First-principles data

- sinoite (Si2N2O), oxygen divacancy (VO–VO), charge -1, spin 1/2, about Cs symmetry, nucleus: N with 3 Si at 1.72 to 1.80 Å, 4.36 Å from the atom with the most spin, mean of 2 alike: HSE06 principal component of A(¹⁴N) with the smallest absolute value 16.6 MHz, ¹⁴N HFC principal value A_ii (second largest in magnitude) 16.7 MHz, ¹⁴N HFC tensor principal value of greatest magnitude 19.3 MHz, core spin-polarisation contribution to the ¹⁴N Fermi contact term -0.51 MHz
- wurtzite AlN, Si atom occupying a N lattice site (SiN), charge +1, spin 1, about Cs symmetry, nucleus: N with 4 Al at 1.87 to 1.91 Å, 3.14 Å from the atom with the most spin, mean of 2 alike: HSE06 principal component of A(¹⁴N) with the smallest absolute value 4.20 MHz, ¹⁴N HFC principal value A_ii (second largest in magnitude) 4.21 MHz, ¹⁴N HFC tensor principal value of greatest magnitude 10.3 MHz, core spin-polarisation contribution to the ¹⁴N Fermi contact term -1.90 MHz
- beta-Si3N4 (space group P63/m), interstitial Ta, charge +2, spin 3/2, about S6 symmetry, nucleus: N with 3 Si at 1.70 to 1.74 Å, 4.47 Å from the atom with the most spin, mean of 6 alike: HSE06 principal component of A(¹⁴N) with the smallest absolute value 0.46 MHz, ¹⁴N HFC principal value A_ii (second largest in magnitude) 0.47 MHz, ¹⁴N HFC tensor principal value of greatest magnitude 0.82 MHz, core spin-polarisation contribution to the ¹⁴N Fermi contact term -0.05 MHz
- wurtzite GaN, Cu atom occupying a Ga lattice site (CuGa), charge +1, spin 3/2, about C3v symmetry, nucleus: N with 1 Cu at 1.96 Å and 3 Ga at 1.97 to 1.98 Å, 1.96 Å from the atom with the most spin, mean of 3 alike: HSE06 principal component of A(¹⁴N) with the smallest absolute value 3.55 MHz, ¹⁴N HFC principal value A_ii (second largest in magnitude) 3.91 MHz, ¹⁴N HFC tensor principal value of greatest magnitude 20.5 MHz, core spin-polarisation contribution to the ¹⁴N Fermi contact term -7.42 MHz